{"compound": "monoclinic MgPbGe2N4", "space_group": "No. 8", "system": "pressure: 4 GPa", "method": "GGA-PBE", "electron band mass [m_0]": 0.58}